Calculated properties

PET-OMat-S (machine-learned potential) run on rhombohedral Ga2Al2As3Sb (#160) finished: lowest zone-center optical phonon frequency (negative if imaginary) = 46.78 cm^-1
PET-OMat-S+D3(BJ) (machine-learned potential) run on orthorhombic Sb2Te3 (#62) finished: lowest zone-center optical phonon frequency (negative if imaginary) = 12.79 cm^-1
SevenNet-l3i5 (machine-learned potential) run on tetragonal Fe2CoNi (#139) finished: lowest zone-center optical phonon frequency (negative if imaginary) = 151.2 cm^-1
GGA-PBE run on hexagonal Na2LiSn (#194) finished: lowest zone-center optical phonon frequency (negative if imaginary) = 48.21 cm^-1
Stillinger-Weber (force field) run on monoclinic Cd3HgZnTe5 (#8) finished: lowest zone-center optical phonon frequency (negative if imaginary) = 46.60 cm^-1
PET-OMAD-S (machine-learned potential) run on HfTa4C5 (C2/m) finished: lowest zone-center optical phonon frequency (negative if imaginary) = 92.84 cm^-1
DFT-LDA run on hexagonal NbSiC2 (#186) finished: lowest zone-center optical phonon frequency (negative if imaginary) = 66.97 cm^-1
SevenNet-l3i5 (machine-learned potential) run on BaFe2PAs (I4mm) finished: lowest zone-center optical phonon frequency (negative if imaginary) = 79.04 cm^-1